Simulation summary

Task: estimate the r2SCAN+rVV10 result for Br6 La1 Pb1 Rb1 (P-31c, no. 163).
Answer: electron occupation of the 4f subshell per lanthanum atom 0.2, VBM-referenced center of mass of the occupied La 4f partial DOS -0.88 eV, electron occupation of the 4p subshell per bromine atom 5.5 and VBM-referenced center of mass of the occupied Br 4p partial DOS -1.26 eV

Task: estimate the DFT (r2SCAN) result for Pt3 Y1 Zn2 (P6/mmm, no. 191).
Answer: electron occupation of the 4d subshell per yttrium atom 2.0, centroid of the occupied Y 4d PDOS (E_F = 0) -3.01 eV, electron occupation of the 5d subshell per platinum atom 9.2, centroid of the occupied Pt 5d PDOS (E_F = 0) -3.54 eV, electron occupation of the 3d subshell per zinc atom 10 and centroid of the occupied Zn 3d PDOS (E_F = 0) -7.53 eV

Task: estimate the r2SCAN+rVV10 result for CsHg2AlSe4 (I222).
Answer: electron occupation of the 5p subshell per cesium atom 6.0, VBM-referenced center of mass of the occupied Cs 5p partial DOS -7.16 eV, electron occupation of the 5d subshell per mercury atom 9.9, VBM-referenced center of mass of the occupied Hg 5d partial DOS -6.39 eV, electron occupation of the 3p subshell per aluminum atom 1.7 and electron occupation of the 4p subshell per selenium atom 4.8

Q: What does r2SCAN+rVV10 give for Ba3 In2 Se6 (C2/c, no. 15)?
A: The electron occupation of the 5p subshell per barium atom is 6.0, the VBM-referenced center of mass of the occupied Ba 5p partial DOS is -12.49 eV, the electron occupation of the 5s subshell per indium atom is 1.0, the VBM-referenced center of mass of the occupied In 5s partial DOS is -5.82 eV, the electron occupation of the 5p subshell per indium atom is 1.7 and the electron occupation of the 4p subshell per selenium atom is 5.0.

Task: estimate the DFT (r2SCAN) result for Ga3 Ge2 Pt1 Sc2 Y1 (Amm2, no. 38).
Answer: electron occupation of the 4p subshell per germanium atom 3.0 and centroid of the occupied Ge 4p PDOS (E_F = 0) -3.45 eV

Task: estimate the DFT (r2SCAN) result for N6 Sr1 Zr4 (Cmcm, no. 63).
Answer: electron occupation of the 4d subshell per zirconium atom 2.1, VBM-referenced center of mass of the occupied Zr 4d partial DOS -2.84 eV, electron occupation of the 2p subshell per nitrogen atom 4.2 and VBM-referenced center of mass of the occupied N 2p partial DOS -2.20 eV

Q: What does DFT (r2SCAN) give for Sc2Ru5GeB2 (P4/mbm)?
A: The electron occupation of the 4p subshell per germanium atom is 2.8, the centroid of the occupied Ge 4p PDOS (E_F = 0) is -3.90 eV, the electron occupation of the 2p subshell per boron atom is 2.4 and the centroid of the occupied B 2p PDOS (E_F = 0) is -3.89 eV.

Q: What does DFT (r2SCAN) give for BaPt2SbAs (P21/m)?
A: The electron occupation of the 5p subshell per antimony atom is 3.7, the centroid of the occupied Sb 5p PDOS (E_F = 0) is -3.66 eV, the electron occupation of the 4s subshell per arsenic atom is 1.8, the centroid of the occupied As 4s PDOS (E_F = 0) is -11.27 eV, the electron occupation of the 4p subshell per arsenic atom is 3.7 and the centroid of the occupied As 4p PDOS (E_F = 0) is -3.78 eV.

Task: estimate the r2SCAN+U result for Al2PuCmO6 (Cm).
Answer: electron occupation of the 3p subshell per aluminum atom 0.6, VBM-referenced center of mass of the occupied Al 3p partial DOS -6.37 eV, electron occupation of the 6d subshell per plutonium atom 1.2, VBM-referenced center of mass of the occupied Pu 6d partial DOS -5.24 eV, electron occupation of the 5f subshell per plutonium atom 5.2 and VBM-referenced center of mass of the occupied Pu 5f partial DOS -1.12 eV

Q: What does r2SCAN+U give for Ce2 Np1 O6 (P-3m1, no. 164)?
A: The electron occupation of the 5d subshell per cerium atom is 1.3, the VBM-referenced center of mass of the occupied Ce 5d partial DOS is -3.98 eV, the electron occupation of the 4f subshell per cerium atom is 0.8, the VBM-referenced center of mass of the occupied Ce 4f partial DOS is -2.41 eV, the electron occupation of the 6d subshell per neptunium atom is 1.3 and the VBM-referenced center of mass of the occupied Np 6d partial DOS is -4.12 eV.

Task: estimate the r2SCAN+rVV10 result for Ba8 Bi5 Br1 (I-4, no. 82).
Answer: electron occupation of the 5p subshell per barium atom 6.0, VBM-referenced center of mass of the occupied Ba 5p partial DOS -13.74 eV, electron occupation of the 6s subshell per bismuth atom 1.8, VBM-referenced center of mass of the occupied Bi 6s partial DOS -9.47 eV, electron occupation of the 6p subshell per bismuth atom 5.0 and VBM-referenced center of mass of the occupied Bi 6p partial DOS -0.99 eV

Q: What does DFT (r2SCAN) give for α-Bi2Sn2O7 (Cc, no. 9)?
A: The electron occupation of the 5p subshell per tin atom is 0.9, the VBM-referenced center of mass of the occupied Sn 5p partial DOS is -4.07 eV, the electron occupation of the 2p subshell per oxygen atom is 5.0 and the VBM-referenced center of mass of the occupied O 2p partial DOS is -2.54 eV.